Computed values

Calculations on AgAuF6 (R-3, no. 148) with GGA-PBEsol yield a shear modulus (VRH average) of 7.57 GPa, a modulus of elasticity (Hill average) of 19.36 GPa, a C11 of 23.78 GPa, a C12 of 3.01 GPa and a C13 of 14.61 GPa.